We ran DFT-r2SCAN on the Bi_Sn defect in zeta′-Au5Sn (1 in 4) and found that its mean dopant-site bond length (CN = 12) is 3.043 Å and its ΔV_atom/V_atom is 1.477 %. When the Ni_Al defect in D0c Pt3Al (12.5% Ni) is calculated with DFT-r2SCAN (remark: doubtful: the cells may be in different spin or electronic states, so their differences needn't come from the stated change), the mean dopant-site bond length (CN = 12) is 2.744 Å and the ΔV_atom/V_atom is -0.661 %.